Q: What does EV93 give for TlCdCrCl₆ [P312, trigonal]?
A: The highest spin moment of any atom is 2.898 μB.

Task: estimate the LDA result for Sc₆IrCo₅ [C2/m, monoclinic] (remark: doubtful: the smearing may have much effect on the result).
Answer: highest spin moment of any atom 0.004 μB